DFT results

| Formula | Space group | System | Functional | Result |
|---|---|---|---|---|
| SnGaBi2Te6 | P-3m1, trigonal | - | r²SCAN+rVV10 | atomic volume 33 Å³ per atom |
| ZnNi5 | Pmmn, orthorhombic | (301) slab | r²SCAN | WF 4.8 eV |
| NbAgO3 | C2/m, monoclinic | - | r²SCAN | rigidity modulus 22 GPa; Young modulus 59 GPa |
| TaSnAlO6 | P2_1, monoclinic | - | r²SCAN+rVV10 | net magnetization 0.0 μB/atom |
| Mn2PdBi2 | P3m1 | - | r²SCAN+rVV10 | formation enthalpy -0.2 eV atom⁻¹ |
| OsRhYS5 | P-1, triclinic | - | r²SCAN+rVV10 | atomic volume 17 Å³ per atom |
| Hf3LaAs4 | P-3m1, trigonal | - | r²SCAN+rVV10 | net magnetization 0.0 μB/atom |
| Al2C | P2_1/c, monoclinic | - | r²SCAN | atomic volume 13 Å³ per atom |